PdGaCu2Zr8 (P422) | DFT-r2SCAN | lattice constant a 6.779 Å | lattice constant c 5.133 Å | density 7.272 g/cm³ | mean distance to the nearest neighbour 2.757 Å
Ga2AgLaMg (I-4m2) | PET-MAD-S 1.6 (machine-learned potential) | elastic constant C44 40.32 GPa | Poisson's ratio (Hill average) 0.319 | longitudinal speed of sound in a polycrystal 4.060 km/s | transverse speed of sound in a polycrystal 2.095 km/s | elastic Debye temperature 251.1 K
SrPtP6 (C2/m) | AM05 | volume 21 Å³/atom
BiOBr, sheet | DFT-r2SCAN | electron affinity 4.8 eV
GaCsCl3 (Fm-3m) | DFT-r2SCAN | mean electron mass 0.36 m_e
BiFe2LaO6 (R-3) | DFT-PBEsol (remark: not the ground state) | net moment 1.0 μB/atom
La2GeBr2 (R-3m) | r2SCAN+D3(BJ) | volume 34 Å³/atom
Bi4Au4Sr (I4/m) | PET-OMat-S (machine-learned potential) (remark: without LO-TO splitting) | top optical phonon 135 cm-1
W2Ru7Co (P3m1) | DFT-r2SCAN | energy of formation 0.1 eV/atom
Pb2NiBa (Cmcm) | SevenNet-l3i5 (machine-learned potential) | shear modulus (Hill average) 5.14 GPa | Young's modulus (Hill average) 14.83 GPa | Poisson's ratio (Hill average) 0.442 | longitudinal speed of sound in a polycrystal 2.392 km/s | transverse speed of sound in a polycrystal 0.774 km/s | elastic Debye temperature 84.89 K
PbGaPt2Mg4 (P-6m2) | LAK | reflectance at 589 nm 54.04 % | refractive index at 589 nm 3.375 | extinction coefficient at 589 nm 3.199 | refractive index at 193 nm 1.373 | extinction coefficient at 193 nm 1.837
15R-SiC (R3m), -1.6% [1-100] uniaxial strain | DFT (LDA) | mean electron mass 0.35 m_e; vs experimental value: unstrained SiC (15R, R3m): electron mass = 1 m_e